We ran HSE06 on hexagonal Fe$_{2}$(SeO$_{3}$)$_{3}$ [P6$_{3}$/m, #176] and found that its electronic dielectric constant is 3.72, its refractive index is 1.93, its optical birefringence is 0.118, its reflectivity below the band gap is 0.100 and its electronic contribution to the polarizability is 22.8 Å³ per formula unit.
We ran HSE06 on α-CaZn$_{2}$(PO$_{4}$)$_{2}$ and found that its electronic dielectric constant is 2.65, its refractive index is 1.63, its optical birefringence is 0.036, its reflectivity below the band gap is 0.057 and its electronic contribution to the polarizability is 13.9 Å³ per formula unit.
We ran r2SCAN on triclinic BaSrSi$_{4}$O$_{4}$N$_{4}$ [P1, #1] and found that its electronic dielectric constant is 3.38, its phonon contribution to the static permittivity is 7.34, its refractive index is 1.84, its optical birefringence is 0.057, its reflectivity below the band gap is 0.087 and its electronic contribution to the polarizability is 19.8 Å³ per formula unit.
We ran HSE06 on trigonal Cd$_{3}$PCl$_{3}$ [P-3m1, #164] and found that its electronic dielectric constant is 4.30, its refractive index is 2.07, its optical birefringence is 0.077, its reflectivity below the band gap is 0.122 and its electronic contribution to the polarizability is 22.4 Å³ per formula unit.
When cubic HfO2 [Fm-3m] is calculated with r2SCAN, the electronic dielectric constant is 4.91, the phonon contribution to the static permittivity is 29.9, the refractive index is 2.22, the optical birefringence is 0.000, the reflectivity below the band gap is 0.143 and the electronic contribution to the polarizability is 4.37 Å³ per formula unit. When HfO2 (phase not stated) is measured, the electronic permittivity is 4 (refractive index squared) and the refractive index is 1.95 (infrared).
When orthorhombic Ba$_{4}$BiSbO$_{8}$ [Cmmm, #65] is calculated with HSE06, the electronic dielectric constant is 4.22, the refractive index is 2.05, the optical birefringence is 0.027, the reflectivity below the band gap is 0.119 and the electronic contribution to the polarizability is 30.6 Å³ per formula unit.
When monoclinic CaFeSi$_{2}$O$_{6}$ [C2/c, #15] is calculated with r2SCAN+U and HSE06, the electronic dielectric constant is 3.00, the phonon contribution to the static permittivity is 6.07, the refractive index is 1.73, the optical birefringence is 0.029, the reflectivity below the band gap is 0.072 and the electronic contribution to the polarizability is 10.8 Å³ per formula unit. As measured, CaFeSi2O6 (C2/c) has a refractive index of 1.73 (hedenbergite, at 589 nm, single value) and a size of the birefringence of 0.027 (hedenbergite, at 589 nm).
We ran HSE06 on tetragonal GaOF [P4$_{1}$2$_{1}$2, #92] and found that its electronic dielectric constant is 2.80, its refractive index is 1.67, its optical birefringence is 0.066, its reflectivity below the band gap is 0.063 and its electronic contribution to the polarizability is 2.99 Å³ per formula unit.
We ran r2SCAN+U and HSE06 on rhombohedral ZnNi$_{2}$WO$_{6}$ [R3, #146] and found that its electronic dielectric constant is 4.75, its phonon contribution to the static permittivity is 14.2, its refractive index is 2.18, its optical birefringence is 0.075, its reflectivity below the band gap is 0.138 and its electronic contribution to the polarizability is 14.0 Å³ per formula unit.
When tetragonal AgCu$_{3}$O$_{4}$ [P4$_{2}$/m, #84] is calculated with HSE06, the electronic dielectric constant is 6.74, the refractive index is 2.60, the optical birefringence is 0.149, the reflectivity below the band gap is 0.197 and the electronic contribution to the polarizability is 14.1 Å³ per formula unit.
We ran r2SCAN and HSE06 on kaliochalcite (KCu$_{2}$H$_{3}$S$_{2}$O$_{10}$) (remark: has imaginary modes) and found that its electronic dielectric constant is 2.75, its refractive index is 1.66, its optical birefringence is 0.091, its reflectivity below the band gap is 0.061, its electronic contribution to the polarizability is 16.7 Å³ per formula unit and its highest LO frequency of the IR-active modes is 3559 cm-1.
When monoclinic Bi$_{2}$MgPtO$_{6}$ [P2$_{1}$/c, #14] is calculated with HSE06, the electronic dielectric constant is 6.00, the refractive index is 2.45, the optical birefringence is 0.252, the reflectivity below the band gap is 0.177 and the electronic contribution to the polarizability is 18.8 Å³ per formula unit.
We ran r2SCAN on monoclinic CaTeO$_{3}$ [P2$_{1}$, #4] and found that its electronic dielectric constant is 3.28, its phonon contribution to the static permittivity is 6.09, its refractive index is 1.81, its optical birefringence is 0.071, its reflectivity below the band gap is 0.083 and its electronic contribution to the polarizability is 8.86 Å³ per formula unit.
When tetragonal MgHg$_{2}$Cd$_{2}$Se$_{5}$ [I-4m2, #119] is calculated with r2SCAN and r2SCAN+rVV10, the electronic dielectric constant is 7.87, the phonon contribution to the static permittivity is 5.82, the refractive index is 2.81, the optical birefringence is 0.160, the reflectivity below the band gap is 0.225 and the electronic contribution to the polarizability is 46.8 Å³ per formula unit.
We ran r2SCAN on BaCaTiO4 [P21/m] (remark: has imaginary modes) and found that its electronic dielectric constant is 3.36, its refractive index is 1.83, its optical birefringence is 0.060, its reflectivity below the band gap is 0.086, its electronic contribution to the polarizability is 12.4 Å³ per formula unit and its highest LO frequency of the IR-active modes is 872 cm-1.
We ran HSE06 on triclinic CaSc$_{2}$MoO$_{6}$ [P1, #1] and found that its electronic dielectric constant is 4.26, its refractive index is 2.06, its optical birefringence is 0.095, its reflectivity below the band gap is 0.120 and its electronic contribution to the polarizability is 15.3 Å³ per formula unit.